Simulation summary

* Ge(111), with one H on each top Ge atom, etch step Cl2(g) → Cl (on a further Ge) + Cl (on the site's neighbour Ge), with the surface's Ge-Ge and Ge-Ge parted, and Ge-H formed (the first reaction of Cl2 near the Ge-Ge back bond of (*Ge)3GeH), 1.25 nm² cell: r2SCAN+rVV10 Cl-Cl distance at the transition state (a bond that the reaction breaks) 2.55 Å